amorphous Ta2O5 film with TiN(001) top and bottom electrodes and 5.2 × 10¹⁴ cm⁻² of extra oxygen, added O atom (bonded to 2 Ti at 1.82 to 1.95 Å and 1 Ta at 2.18 Å; 1.8 Å into the amorphous Ta2O5 from the electrode's outer plane) at interstitial O (1.8 Å into the amorphous Ta2O5 from the electrode's outer plane) in a stack / r²SCAN ΔSCF (remark: atoms' shifts narrowly missed their lab check; one small model of the interface; includes a wider rearrangement of the stack; the shift's zero is unsure by a few tenths of an eV) / O 1s binding energy minus its average over sites 3 to 5.5 Å from the metal in amorphous Ta2O5 without the defect -0.53 eV
amorphous Ga-Zn-O with Ga:Zn = 5:1, O atom (neighbours Ga at 1.83 Å (which has 4 O), Ga at 1.94 Å (5 O), Ga at 1.96 Å (4 O); 2.61 Å from the defect) at an O vacancy holding two H (charge 0; as two H on metals; the missing O was bonded to 3 Ga; nearest metals Ga at 1.8 Å, Ga at 2.1 Å, Ga at 2.2 Å, Ga at 3.1 Å and Zn at 3.4 Å) / HSE06 ΔSCF on r²SCAN geometries (remark: not checked against measurements; a learned potential made the glass) / O 1s XPS binding energy shift vs. the mean over O atoms in the defect-free film 0.47 eV
non-crystalline In–Ga–Zn oxide with [In]:[Ga]:[Zn] = 3:2:1, O atom (of those within 4 Å) whose 1s level changes most at an O vacancy holding one H (charge -1; with two electrons trapped on metals) / HSE06 ΔSCF on r²SCAN geometries (remark: not checked against measurements; a learned potential made the glass; without the cell's charged background, about 0.2 eV higher per unit of positive charge; most sites may ionize in a larger cell; some sites include a lasting rearrangement of the glass; most sites are probably less stable than at charge +1) / relative O 1s binding energy (O mean in the defect-free film set to zero), mean across the 3 sites with 3 In + 1 Zn coordination -0.18 eV / O 1s core-level shift (CLS) averaged over the 5 sites with 1 In, 1 Ga and 1 Zn as bonded neighbours, referenced to the mean O binding energy in the defect-free film -0.46 eV
InP, defect pair of substitutional O on the P site and substitutional Sn on the In site, charge 0, atom: O with 3 In at 2.17 Å, part of the defect / PBEsol ΔSCF on r²SCAN geometries (remark: such values missed their lab check; one k-point can split like atoms by about 0.3 eV) / ΔE_B(O 1s) relative to O_P (q = +1) -0.99 eV
hydroxylated α-Al2O3 (0001) facet with bridge-bonded OH at a surface concentration of 15.3/nm², O atom (in a molecule with no bond to the surface; bonded to C; one of 2 alike) of intact adsorbed CoCp(CO)2, coverage 0.73 per nm² / HSE06 ΔSCF on r²SCAN+rVV10 geometries (remark: not checked against measurements) / core-level O 1s binding-energy shift (relative to O bonded to C in gaseous CoCp(CO)2) -0.71 eV
Si2N2O on Si(001), O atom (bonded to 2 Si at 1.61 to 1.62 Å with an angle of 130°; 3.0 Å from the defect's centre; 1.8 Å into the amorphous Si2N2O from the interface) at a Si dangling bond (backed by three Si) with added F (charge 0; 0.3 Å into the Si from the interface) in a stack / HSE06 ΔSCF (remark: atoms' shifts narrowly missed their lab check; one small model of the interface) / O 1s XPS peak shift toward higher binding energy from the average position inside the amorphous Si2N2O before the defect is introduced 0.47 eV
amorphous In-Zn-O with In:Zn = 1:3, hydroxyl's O at an O vacancy holding two H (charge +2) / HSE06 ΔSCF on r²SCAN geometries (remark: a learned potential made the glass; without the cell's charged background, about 0.2 eV higher per unit of positive charge) / O 1s ⟨ΔE_b⟩ over 7 sites (zero at the mean O binding energy of the film without defects) 1.76 eV / lowest O 1s core-level shift among 7 sites, relative to the mean O 1s binding energy of the defect-free film 1.34 eV / XPS binding-energy shift of O 1s from the oxygen average in the defect-free film (highest value among 7 sites) 2.19 eV
amorphous In-Ga-O with In:Ga = 1:5, O atom (neighbours Ga at 1.90 Å (which has 4 O), Ga at 2.00 Å (3 O), Ga at 2.02 Å (3 O), In at 2.31 Å (6 O); 2.87 Å from the defect) at an O vacancy holding one H (charge -1; as H on metal; the missing O was bonded to 3 Ga; nearest metals Ga at 2.0 Å, Ga at 2.2 Å, Ga at 2.2 Å, Ga at 3.4 Å and In at 3.5 Å) / r²SCAN ΔSCF (remark: not checked against measurements; a learned potential made the glass; it may ionize in a larger cell; metals trap two of the electrons, and in HSE06 such forms are almost never as stable as charge +1; without the cell's charged background, about 0.2 eV higher per unit of positive charge) / O 1s XPS binding energy shift vs. the mean over O atoms in the defect-free film 0.17 eV
amorphous In-Zn oxide (In:Zn = 5:1), O atom (neighbours In at 2.15 Å (which has 6 O), In at 2.16 Å (5 O), In at 2.18 Å (6 O), In at 2.31 Å (5 O); 2.44 Å from the defect) at an O vacancy holding one H (charge +1; as H on metal; the missing O was bonded to 4 In; nearest metals In at 2.1 Å, In at 2.2 Å, In at 2.2 Å, In at 2.4 Å and In at 3.8 Å) / r²SCAN ΔSCF (remark: not checked against measurements; a learned potential made the glass; includes a lasting rearrangement of the glass; without the cell's charged background, about 0.2 eV higher per unit of positive charge) / O 1s XPS binding energy shift vs. the mean over O atoms in the defect-free film 0.40 eV
atomistic model 2 of the all-amorphous SiO2-on-InGaZnO4 stack, O atom (bonded to 2 Si at 1.64 to 1.65 Å with an angle of 113°; 3.2 Å from the defect's centre; 5.2 Å into the amorphous SiO2 from the interface) at an O vacancy with added H (charge +1; 5.7 Å into the amorphous SiO2 from the interface) in a stack / PBEsol ΔSCF on HSE06 geometries (remark: atoms' shifts narrowly missed their lab check; one small model of the interface; includes this model's interface dipole) / O 1s XPS peak shift toward higher binding energy from the average position inside the amorphous InGaZnO4 before the defect is introduced 2.41 eV / initial-state contribution to the O 1s core-level shift relative to the mean line position inside defect-free amorphous InGaZnO4 0.70 eV / core-hole screening part of the oxygen 1s XPS peak shift from the mean position inside the defect-free amorphous InGaZnO4 layer 1.71 eV
clean GaN(10-10) slab, O atom (in C4H10AlO; bonded to C and Al, and to Ga of the surface) of reacted AlMe2(OiPr) (split into C4H10AlO (on Ga and N) and CH3 (on Ga)), coverage 1.01 per nm² / PBEsol ΔSCF on r²SCAN+rVV10 geometries (remark: not checked against measurements; other products may be lower) / O 1s core-level shift (CLS) referenced to the O with bonded neighbors C and Al in the free Me2Al(OiPr) molecule 0.17 eV
amorphous HfO2 film on amorphous In3GaZn2O8, O atom (bonded to 1 H at 1.00 Å, 1 Ga at 2.02 Å and 2 In at 2.18 to 2.44 Å; bonded to the added H; 3.0 Å into the amorphous In3GaZn2O8 from the interface) at an O vacancy with added 2 H (charge +4; 2.1 Å into the amorphous In3GaZn2O8 from the interface) in a stack / PBEsol ΔSCF on HSE06 geometries (remark: atoms' shifts narrowly missed their lab check; one small model of the interface; includes a wider rearrangement of the stack; the passivant doesn't stay bonded at the defect) / O 1s core-level shift relative to the same atom in the defect-free structure 2.36 eV / initial-state component of the O 1s CLS vs. the same atom in the defect-free cell 1.88 eV / final-state (screening) contribution to the O 1s binding energy shift relative to the same atom in the defect-free structure 0.48 eV
non-crystalline In–Ga–Zn oxide with [In]:[Ga]:[Zn] = 1:1:2, O atom (of those within 4 Å) whose 1s level changes most at interstitial H (charge -1) / r²SCAN ΔSCF (remark: not checked against measurements; a learned potential made the glass; without the cell's charged background, about 0.2 eV higher per unit of positive charge; some sites include a lasting rearrangement of the glass; most sites probably have a lower form) / relative O 1s binding energy (O mean in the defect-free film set to zero), mean across the 3 sites with 1 In + 2 Ga coordination 0.00 eV / O 1s core-level shift (CLS) averaged over the 5 sites with 1 In, 1 Ga and 1 Zn as bonded neighbours, referenced to the mean O binding energy in the defect-free film -0.62 eV
4H-SiC (space group P63mc), O on C's site next to interstitial H, 4H polytype, charge -1, on the C site with 4 Si at 1.89 Å, atom: O with 2 Si at 1.63 to 1.70 Å, part of the defect / r²SCAN ΔSCF (remark: such values missed their lab check) / ΔE_B(O 1s) relative to O_C (q = +2) -3.57 eV / initial-state contribution to the O 1s core-level shift relative to substitutional O on the C site in charge state +2 -4.12 eV / final-state contribution to the O 1s core-level shift relative to O on the C site in charge state +2 0.55 eV
amorphous HfO2 film on amorphous In2O3, O atom (bonded to 2 Hf at 2.02 to 2.06 Å and 1 In at 2.04 Å; 3.1 Å from the defect's centre; 1.2 Å into the amorphous HfO2 from the interface) at interstitial H (charge +1; 1.0 Å into the amorphous In2O3 from the interface) in a stack / PBEsol ΔSCF on HSE06 geometries (remark: atoms' shifts narrowly missed their lab check; one small model of the interface; includes this model's interface dipole) / O 1s XPS peak shift toward higher binding energy from the average position inside the amorphous In2O3 before the defect is introduced 0.40 eV / initial-state contribution to the O 1s core-level shift relative to the mean line position inside defect-free amorphous In2O3 -0.08 eV / core-hole screening part of the oxygen 1s XPS peak shift from the mean position inside the defect-free amorphous In2O3 layer 0.48 eV
non-crystalline In–Ga–Zn oxide with [In]:[Ga]:[Zn] = 1:1:4, O atom (of a hydroxyl; neighbours Zn at 2.04 Å (which has 5 O), Zn at 2.04 Å (4 O), Zn at 2.09 Å (4 O); H at 1.002 Å; 1.0 Å from the defect) at interstitial H (charge -1; as a hydroxyl; nearest metals Zn at 2.3 Å, Zn at 2.5 Å, Zn at 2.5 Å, Zn at 2.6 Å and Ga at 2.9 Å) / LAK ΔSCF on r²SCAN geometries (remark: a learned potential made the glass; it may ionize in a larger cell; metals trap two of the electrons, and in HSE06 such forms are almost never as stable as charge +1; includes a lasting rearrangement of the glass; without the cell's charged background, about 0.2 eV higher per unit of positive charge) / O 1s XPS binding energy shift vs. the mean over O atoms in the defect-free film 1.12 eV